{"compound": "short-circuited CoSi₂(111)/wz-Al₀.₆₇Sc₀.₃₃N(0001)/CoSi₂(111) heterostructure with each electrode terminated by its Si plane", "system": "8 cation planes thick, ordered alloy with zigzag chains of the rarer cation, fluorite-type CoSi2 strained to fit the film, abrupt single-domain model", "method": "PBEsol on r²SCAN+rVV10 geometries", "remark": "the same calculation in HSE06 missed its lab check; an electrode reconstructed", "conduction-band offset from the electrode Fermi level (P away from the interface) [eV]": 0.73, "electron injection barrier at the electrode to which the polarization points [eV]": 0.87, "p-type SBH (polarization away from the interface) [eV]": 2.10, "hole Schottky barrier height with polarization pointing toward the interface [eV]": 1.97}
{"compound": "short-circuited SrRuO₃/BaTiO₃/SrRuO₃ (001) capacitor with a tetragonal P4mm film and SrO-terminated electrodes", "system": "17 cation layers, TiO₂-terminated, -1% biaxial strain, cubic perovskite SrRuO₃ strained to match the film, abrupt interfaces, single domain", "method": "RPBE on r²SCAN+rVV10 geometries", "remark": "the same calculation in HSE06 missed its lab check; sensitive to spin; a band edge is near the Fermi level in r2SCAN+rVV10, so carriers may spill into the film", "conduction-band offset from the electrode Fermi level (P away from the interface) [eV]": 1.02, "electron injection barrier at the electrode to which the polarization points [eV]": 0.10, "p-type SBH (polarization away from the interface) [eV]": 0.90, "hole Schottky barrier height with polarization pointing toward the interface [eV]": 1.81}